Simulation summary

We ran PBEsol on CsKLi4LaAcAs4 (space group Cm) and found that its average nearest-neighbor distance around K (CN = 12) is 3.629 Å and its average nearest-neighbor distance around Cs (CN = 12) is 3.643 Å.